CaMg2Al6C6 in P-31m by r2SCAN → formation energy -0.28 eV per atom
ordered GeS0.25Se0.5Te0.25 in P4/mmm by PET-OMat-S (machine-learned potential) → formation energy -0.14 eV per atom